Q: What does HISS give for Al1 Ca3 in P4/mmm (on the lattice of Ca3Mg)?
A: The ⟨vF⟩ is 2.814 10⁵ m/s.